With rVV10, we obtain for the (010) RuLaSi2 surface (P21/m) (10.2 Å thin film) (remark: doubtful: it includes the strain energy of another functional's geometry) a surface energy per unit area of 1.48 J/m2.

With DFT-PBEsol, we obtain for the (11-20) surface of Cd2HgZn2Se5 (R3m) (4.2 Å film) a surface energy per unit area of 0.25 J/m2.

With vdW-DF2, we obtain for the (010) surface of YPdGa2 (Cmcm) (10.0 Å film) (remark: doubtful: it includes the strain energy of another functional's geometry) a surface energy per unit area of 0.92 J/m2.

With PBEsol+D3(BJ), we obtain for the (100) ZnSr2PAs surface (P21/m) (21.1 Å thin film) (remark: doubtful: it includes the strain energy of another functional's geometry) a surface energy per unit area of 0.73 J/m2.